[r²SCAN+U] Fe2O3 [Imma, no. 74]: density ρ = 4.77 g cm⁻³, E_hull (compound itself excluded from the hull) = 78 meV per atom; vs measured: Fe2O3 (α, R-3c): density = 5.24 g/cm³ (mineral)
[r2SCAN] Cu2Be2GeO5 [P21/m, no. 11]: density ρ = 5.46 g cm⁻³, E_hull (compound itself excluded from the hull) = 70 meV per atom, crystal binding energy relative to isolated atoms = 5.18 eV per atom
[r²SCAN+rVV10] Si2Sb3 [P-3m1, no. 164]: density ρ = 5.19 g cm⁻³, E_hull (compound itself excluded from the hull) = 71 meV per atom, crystal binding energy relative to isolated atoms = 3.53 eV per atom, density of states at the Fermi level = 0.16 per eV per atom
[PBEsol] V3CoNi2Si3 [Amm2, no. 38]: density ρ = 6.44 g cm⁻³, E_hull (compound itself excluded from the hull) = 42 meV per atom, density of states at the Fermi level = 0.75 per eV per atom
[r2SCAN] MoRu2Cu [Cmcm, no. 63]: density ρ = 11.12 g cm⁻³, crystal binding energy relative to isolated atoms = 5.44 eV per atom, density of states at the Fermi level = 0.75 per eV per atom
[r2SCAN] LaMg2GaO5 [P-1, no. 2]: density ρ = 5.27 g cm⁻³, E_hull (compound itself excluded from the hull) = 59 meV per atom, crystal binding energy relative to isolated atoms = 5.62 eV per atom
[r2SCAN] Nb2Mn [P42/mnm, no. 136]: density ρ = 8.03 g cm⁻³, E_hull (compound itself excluded from the hull) = -2 meV per atom, crystal binding energy relative to isolated atoms = 5.39 eV per atom, density of states at the Fermi level = 0.80 per eV per atom
[r²SCAN+rVV10] BiInTe3 [R-3m, no. 166]: density ρ = 7.14 g cm⁻³, E_hull (compound itself excluded from the hull) = 27 meV per atom, crystal binding energy relative to isolated atoms = 2.86 eV per atom, density of states at the Fermi level = 0.16 per eV per atom